Calculated properties

Calculations on Pt7Ni2 (P-31m) with PET-OMat-S (machine-learned potential) yield an elastic constant C44 of 58.18 GPa, a Poisson's ratio (Hill average) of 0.367, a longitudinal speed of sound in a polycrystal of 4.099 km/s, a transverse speed of sound in a polycrystal of 1.877 km/s and an elastic Debye temperature of 257.1 K.
Calculations on RbZnP (rubidium zinc phosphide) (P6_3/mmc) with PET-OMat-S (machine-learned potential) yield an elastic constant C44 of 12.57 GPa, a Poisson's ratio (Hill average) of 0.232, a longitudinal speed of sound in a polycrystal of 4.165 km/s, a transverse speed of sound in a polycrystal of 2.459 km/s and an elastic Debye temperature of 270.4 K.
Calculations on Al4Zr2TiO12 (aluminum zirconium titanium oxide) (R-3) with rigid-ion Morse (force field) yield an elastic constant C44 of 126.7 GPa, a highest zone-centre vibration of the computed cell of 889.5 cm⁻¹, an energy of mixing from Al4Ti3O12 and Al4Zr3O12 in the R-3 structure of 17.58 meV/atom, a Poisson's ratio (Hill average) of 0.286, a longitudinal speed of sound in a polycrystal of 9.430 km/s and a transverse speed of sound in a polycrystal of 5.162 km/s.
Calculations on Hf3Zr3CoIn2 (P-62m) with PET-OMat-S (machine-learned potential) yield an elastic constant C44 of 57.35 GPa, a highest zone-centre vibration of the computed cell of 211.5 cm⁻¹, an energy of mixing from Zr6CoIn2 and Hf6CoIn2 in the P-62m structure of 18.28 meV/atom, a Poisson's ratio (Hill average) of 0.289, a longitudinal speed of sound in a polycrystal of 4.145 km/s and a transverse speed of sound in a polycrystal of 2.256 km/s.
With PET-MAD-S 1.6 (machine-learned potential), we obtain for AuIn4Sb (R-3m) an elastic constant C44 of 6.73 GPa, a Poisson's ratio (Hill average) of 0.409, a longitudinal speed of sound in a polycrystal of 2.786 km/s, a transverse speed of sound in a polycrystal of 1.095 km/s and an elastic Debye temperature of 123.2 K.
Calculations on CaPd2In7 intermetallic (I4/mmm) with PET-OMat-S (machine-learned potential) yield an elastic constant C44 of 23.02 GPa, a Poisson's ratio (Hill average) of 0.311, a longitudinal speed of sound in a polycrystal of 3.413 km/s, a transverse speed of sound in a polycrystal of 1.789 km/s and an elastic Debye temperature of 206.7 K.
Calculations on ordered In0.8Al0.2N (I-4m2) with PBEsol yield an elastic constant C44 of 87.81 GPa, a Poisson's ratio (Hill average) of 0.317, a Vickers hardness (empirical estimate) of 9.226 GPa, a longitudinal speed of sound in a polycrystal of 5.955 km/s, a transverse speed of sound in a polycrystal of 3.080 km/s and an elastic Debye temperature of 422.5 K.
With PET-OMat-S+D3(BJ) (machine-learned potential), we obtain for LaH2I (P-3m1) an elastic constant C44 of 9.19 GPa and a Poisson's ratio (Hill average) of 0.257.
With PET-MAD-S 1.6 (machine-learned potential), we obtain for TiRhZn intermetallic (P-3m1) an elastic constant C44 of 24.85 GPa, a Poisson's ratio (Hill average) of 0.386, a longitudinal speed of sound in a polycrystal of 5.021 km/s, a transverse speed of sound in a polycrystal of 2.165 km/s and an elastic Debye temperature of 298.7 K.
With MACE-MPA-0 (machine-learned potential), we obtain for LaNi4Zn2 intermetallic (I4/mmm) an elastic constant C44 of 39.45 GPa, a Poisson's ratio (Hill average) of 0.332, a longitudinal speed of sound in a polycrystal of 4.398 km/s, a transverse speed of sound in a polycrystal of 2.204 km/s and an elastic Debye temperature of 300.8 K.
Calculations on Sn5Ge3Si4 (P3m1) with MACE-MPA-0 (machine-learned potential) yield an elastic constant C44 of 22.84 GPa, a Poisson's ratio (Hill average) of 0.317 and a Vickers hardness (empirical estimate) of 3.493 GPa.
Calculations on TaNb4Ti2C7 (tantalum niobium titanium carbide) (R-3m) with MACE-MPA-0 (machine-learned potential) yield an elastic constant C44 of 217.5 GPa and a Poisson's ratio (Hill average) of 0.248.
Calculations on ZrHfCN (P3m1) with PET-OMat-S (machine-learned potential) yield an elastic constant C44 of 164.5 GPa and a Poisson's ratio (Hill average) of 0.226.
With SevenNet-l3i5 (machine-learned potential), we obtain for HfV2B6 (hafnium vanadium boride) (P6/mmm) an elastic constant C44 of 122.9 GPa, a Poisson's ratio (Hill average) of 0.274, a longitudinal speed of sound in a polycrystal of 8.001 km/s, a transverse speed of sound in a polycrystal of 4.465 km/s and an elastic Debye temperature of 722.0 K.
Calculations on Pd4Pt5 (I4/mmm) with PET-OMat-S (machine-learned potential) yield an elastic constant C44 of 64.86 GPa, a highest zone-centre vibration of the computed cell of 188.2 cm⁻¹, a Poisson's ratio (Hill average) of 0.404, a longitudinal speed of sound in a polycrystal of 3.973 km/s, a transverse speed of sound in a polycrystal of 1.595 km/s and an elastic Debye temperature of 216.2 K.
Calculations on Mg3V2O8 (magnesium vanadium oxide) (R-3m) with HSE06 yield an elastic constant C44 of 71.16 GPa, a Poisson's ratio (Hill average) of 0.261, a longitudinal speed of sound in a polycrystal of 7.836 km/s, a transverse speed of sound in a polycrystal of 4.454 km/s and an elastic Debye temperature of 663.9 K.